Calculated properties

1. low-cristobalite SiO₂(101) (single-silanol coverage: 4.9 nm⁻²), band of the rock of CH3 bonded to Si (the highest in wavenumber of 3 such; 3 modes per cell) at the reacting site before the step O-SiMe3* + BCl3 → O-BCl2* + SiMe3Cl (earlier: SiMe3(NMe2) binds at O-H and loses NMe2 as HNMe2), slab model with a cell area of 1.6 nm²: rev-vdW-DF2 (remark: such values missed their lab check in r2SCAN+rVV10) intensity-weighted ⟨ν̃_harm⟩ 839 1/cm